[r²SCAN] H interstitial in low-density amorphous InGaZnO4 (4.75 g/cm³), 0 charge state, H–Zn and H–In bond lengths 1.65 and 2.08 Å, shortest H···O distance 2.48 Å (remark: a learned potential made the glass): Bader charge on H = -0.25 e
[ωB97M-V//ωB97X-D3(BJ)] the gas-phase dissociation Ru(CO)3 → Ru(CO)2 + CO (remark: not checked against measurements): bond strength (BDE, 0 K) = 1.53 eV
[RPBE//rev-vdW-DF2] surface step Al(C2H5)3F* + TaF4* → Al(C2H5)2F* + Ta(C2H5)F4* on the aluminum-terminated (110) face of Al3Ta (remark: this method puts whole depositions too far uphill): energy change of the surface reaction, each species adsorbed on its own = 0.09 eV
[transition-state theory on optB88-vdW//r²SCAN+rVV10] α-cristobalite SiO2(101) with 4.9 Si-H per nm², reaction Si-H* + MoOCl4 → Si-Cl* + MoHOCl3, 1.63 nm² cell, gas at 10 Pa (remark: r2SCAN+rVV10 missed its lab check on sticking probabilities): Arrhenius activation energy of the reaction from the adsorbed state at 250 °C = 1.14 eV, log10(k/s⁻¹) from the adsorbed state at 250 °C = 1.2, log10 of the backward rate constant (s⁻¹) at 250 °C = 0.3, lg of the reactive collision probability at the surface at 250 °C = -10.6
[CCSD(T)//ωB97X-D3(BJ)] CrO2F2 → CrOF2 + O (gas phase) (remark: not checked against measurements; some of this molecule's thresholds have a large triples correction): bond strength (BDE, 0 K) = 4.47 eV
[GGA-PBEsol] zinc-blende InP [F-43m], Pb on In's site, charge +1: Pb–P interatomic distance (4 closest P neighbours) = 2.62 Å, spring constant along the Pb–P axis for each of the 4 nearest P atoms = 5.4 eV/Å²
[r²SCAN] C54 TiSi2 [#70], a < b < c (remark: not checked against measurements): product of bulk resistivity and electron mean free path for current along a, with constant mean free path = 10.7 ×10⁻¹⁶ Ω m², ρλ along the b axis at constant λ = 12.1 ×10⁻¹⁶ Ω m², resistivity–mean free path product for transport along c, constant-λ approximation = 13.8 ×10⁻¹⁶ Ω m², directionally averaged resistivity–mean free path product, constant-λ approximation = 12.1 ×10⁻¹⁶ Ω m²
[optB88-vdW//r²SCAN+rVV10] amorphous Al2O3 surface bearing 7.2 OH groups per nm², MoOCl4 adsorbed on a full inhibitor layer of ethanol (bound by EtOH + OH* → C2H5O* + H2O; 5.4 per nm²), less one molecule per cell,, cell footprint 1.11 nm² (remark: not checked against measurements; one patch of a glass that a learned potential made; the slab has a lower form): molecular ΔE_ads (negative for binding) = -1.07 eV
[r²SCAN+rVV10] Ce-alloyed polar Pca2₁ HfO2 with Ce on 6.25% of cation sites, epitaxial constraint: polar phase (111), biaxial strain +3%, orientation of lowest energy for this phase, 1 SQS, Hf30Ce2O64 (remark: not checked against measurements): shortest pseudocubic lattice parameter = 5.116 Å, pseudocubic lattice parameter b_pc, with a_pc ≤ b_pc ≤ c_pc = 5.123 Å, longest pseudocubic lattice parameter = 5.324 Å
[r²SCAN on a learned potential's geometries] an extra O atom in amorphous Ta2N, mean over cells (remark: a learned potential made the glass): mean hop length along the easiest endless path = 1.5 Å
[r²SCAN+rVV10] H-Si(110) surface with each top Si atom singly terminated, etch step (*Si)(*SiH)SiF2 + HF(g) + H2O(g) → (*Si)SiF3 + *SiH2 + H2O(g) (HF breaking the Si-Si chain bond, with H2O as the proton's relay; once the site has reacted with 1 HF), computational cell spanning 1.25 nm² in the surface plane (remark: this method missed its lab check on barriers; a lower path may exist): activation energy from the adsorbed state = 1.22 eV, ΔE‡ measured from the separated reactants = 0.38 eV, activation energy of the reverse reaction starting from the adsorbed products = 1.39 eV
[GGA-PBEsol] w-AlN, Fe_Al, net charge: +1, number of unpaired electrons: 4: d_NN(Fe–N) = 1.86 Å, interatomic distance r between Fe and its 2nd–4th closest N atoms = 1.90 Å
[rev-vdW-DF2] reaction Ni(dmap)* + H* → Ni* + Hdmap* on Si-terminated NiSi2(111), Hdmap: 1-dimethylamino-2-propanol, dmap: 1-dimethylamino-2-propoxide (remark: the saddle is only one stage's, and another may be higher; DFT didn't follow the whole path): d_TS(Ni-N), breaking bond = 3.27 Å, d_TS(O-H), forming bond = 0.98 Å, magnitude of the imaginary vibrational wavenumber at the saddle point, slab kept rigid = 47 cm^-1, net Bader charge on the adsorbate in the activated complex = -0.27 e, ΔZPE‡ (forward) = 0.03 eV
[harmonic transition-state theory on r²SCAN+rVV10//rev-vdW-DF2] the reaction CHCHCHC* → CHCHCC* + H* on Al-terminated Al3Ti(110) (remark: the same calculation in rev-vdW-DF2 missed its lab check on barriers): log10 k_f(200 °C) in s⁻¹ = 3.8, log10 k_f(300 °C) in s⁻¹ = 5.4, log10 k_f(400 °C) in s⁻¹ = 6.6, common logarithm of the rate constant of the back reaction in s⁻¹ per site, at 300 °C and unit coverages = 9.7
[HSE06 + Boltzmann transport with a constant relaxation time] HfIr3B4 [#176], after r2SCAN structural relaxation (remark: the same calculation in r2SCAN missed its lab check on Hall coefficients for a constant mean free path; so anisotropic that a polycrystal's value can lie far from the mean): ordinary Hall effect (OHE) coefficient in a weak a-axis magnetic field at 295 K (negative for electrons) = -6.52 ×10⁻¹⁰ m³/C, low-field ordinary Hall coefficient R_H at 295 K for B ∥ c = 1.86 ×10⁻¹⁰ m³/C, ordinary Hall coefficient R_0 in the weak-field limit at 295 K, averaged over directions (negative for electron-like carriers) = -3.73 ×10⁻¹⁰ m³/C
[RPBE-D3//r²SCAN+rVV10] adsorbed AlCl3 on Ge(110):H with every surface Ge site bearing one H, adsorbed without dissociation, 0.74/nm² (remark: not checked against measurements; counts from the monomer, though the vapour can be largely dimers): adsorption energy E_ads (negative = exothermic) = -0.76 eV
[RPBE//rev-vdW-DF2] breakdown of Co(CO)3(NO) already adsorbed on cobalt (0001) into Co(CO)3* and NO* (remark: a ligand is bound by another atom than usual; it probably has a faster way to split): barrier height from the adsorbed reactant to the transition state = 0.11 eV
[RPBE//rev-vdW-DF2] an adlayer of PF3 on Ir(111), 1.03 nm² cell (remark: at best metastable in rev-vdW-DF2; a forced packing, past saturation): E_ads per adsorbate at 7.8 nm⁻² (average, negative = bound) = 0.96 eV
[transition-state theory on rev-vdW-DF2//r²SCAN+rVV10] clean (100) surface of TiN, reaction Mo(NtBu)2(NMe2)2 → Mo(NtBu)2(NMe2)* + NMe2* (Mo(NtBu)2(NMe2)2 = bis(tert-butylimido)bis(dimethylamido)molybdenum) at a full inhibitor layer of aniline (bound by aniline → C6H6N* + ½ H2; 4.5 per nm²), less one molecule per cell,, surface cell area 1.78 nm², p = 10 Pa (remark: not checked against measurements; a higher saddle may lie on the way; from a constrained structure, not a true saddle; other bonds change too; the inhibitors move aside, over an unknown barrier; with estimated vibrations): log10(r_net / s⁻¹) per site at 150 °C, competing reactions neglected = -39.4, log10(r_net / s⁻¹) per site at 250 °C, competing reactions neglected = -33.3, log10(r_net / s⁻¹) per site at 350 °C, competing reactions neglected = -29.1
[r²SCAN ΔSCF] Si2N2O [Cmc21], N on O's site, charge -1, atom: Si with 4 N at 1.62 to 1.77 Å, 1.6 Å from the defect (remark: such values missed their lab check; the frozen core may make Si's shifts 10 to 20% too large): Si 2p XPS chemical shift relative to the defect-free host = -1.94 eV, initial-state Si 2p binding-energy shift with respect to the pristine crystal = -1.78 eV, screening contribution to the Si 2p binding-energy shift with respect to the pristine crystal = -0.16 eV
[RPBE ΔSCF on r²SCAN+rVV10 geometries] bare RuAl(110), surface Ru atom (bonded to 6 Al and 4 Ru, and to 2 C of the adsorbate; 0.2 Å above the adsorbate-free surface's top heavy atom) beside intact adsorbed tricarbonyl(2,3-dimethylbutadiene)ruthenium, coverage 1.00 per nm² (remark: its lab check passed, but had no case like this; its calibration, in a metal, may not carry over; at best metastable, as a reacted form is lower): BE(Ru 3d5/2) relative to the Fermi edge with single-line experimental calibration = 279.26 eV
[PBEsol + Boltzmann transport with a constant mean free path] MoAl5 [#182], after r2SCAN structural relaxation (remark: the same calculation in r2SCAN missed its lab check; a component's sign depends on the scattering that is assumed): ordinary Hall effect (OHE) coefficient in a weak a-axis magnetic field at 295 K (negative for electrons) = -4.94 ×10⁻¹⁰ m³/C, low-field ordinary Hall coefficient R_H at 295 K for B ∥ c = 0.246 ×10⁻¹⁰ m³/C, ordinary Hall coefficient R_0 in the weak-field limit at 295 K, averaged over directions (negative for electron-like carriers) = -3.21 ×10⁻¹⁰ m³/C
[PBE0-D3(BJ)] gas-phase reaction SnCl2(NH2Me) → SnCl2 + MeNH2: R(Sn-N_LG) in the reactant, LG = leaving group = 2.351 Å, total Wiberg-Mayer bond order to the dissociating ligand = 0.44, k_rel (relaxed force constant) of the bond undergoing dissociation = 81 N/m, net Bader charge on the leaving group in the reactant = 0.13 e, unrelaxed electronic dissociation energy = 119 kJ mol⁻¹
[r²SCAN-D4//PBE0-D3(BJ)] the gas-phase reaction CH3CCN(CH3)CH3 → CH3CCNCH3 + CH3: reaction enthalpy at 298 K = 224.9 kJ mol⁻¹